Computed values

| Crystal | Space group | Case | Theory | Distance from the V atom to its nearest neighbour, N (charge +1) [Å] | Displacement of the V atom from the lattice site (charge +1) [Å] | Distance from the V atom to its nearest neighbour, N (charge 0) [Å] | Displacement of the V atom from the lattice site (charge 0) [Å] | Distance from the V atom to its nearest neighbour, N (charge -1) [Å] | Displacement of the V atom from the lattice site (charge -1) [Å] |
|---|---|---|---|---|---|---|---|---|---|
| monoclinic ordered Sc0.125Al0.875N | #8 | Al-site vanadium, ordered-alloy cell, site 2a, N coordination number 4, mean interatomic distance to these N atoms 1.91 Å | r2SCAN | 1.87 | 0.06 | 1.95 | 0.09 | 2.01 | 0.12 |